| formula | case | functional | remark | quadrupole coupling C_Q of ²H [MHz] | field-gradient asymmetry η |
|---|---|---|---|---|---|
| amorphous In-Ga oxide (In:Ga = 1:1) | H atom (of a hydroxyl; nearest O at 0.982 and 1.77 Å; its O has Ga at 2.01 Å (which has 5 O), In at 2.13 Å (5 O), In at 2.44 Å (6 O)) at interstitial H (charge -1; as a hydroxyl; nearest metals Ga at 2.3 Å, Ga at 2.5 Å, In at 2.6 Å, Ga at 2.6 Å and In at 2.9 Å) | LAK on r2SCAN geometries | such values missed their lab check, which had only other elements; a learned potential made the glass; metals trap two of the electrons, and in HSE06 such forms are almost never as stable as charge +1; includes a lasting rearrangement of the glass | 0.228 | 0.06 |
| amorphous Ga-Zn oxide (Ga:Zn = 1:1) | H atom (of a hydroxyl; nearest O at 0.978 and 2.10 Å; its O has Zn at 2.05 Å (which has 4 O), Ga at 2.08 Å (5 O), Zn at 2.15 Å (4 O)) at interstitial H (charge +1; as a hydroxyl; nearest metals Zn at 2.4 Å, Ga at 2.4 Å, Zn at 2.4 Å, Ga at 2.6 Å and Zn at 3.0 Å) | r²SCAN | such values missed their lab check, which had only other elements; a learned potential made the glass | 0.258 | 0.03 |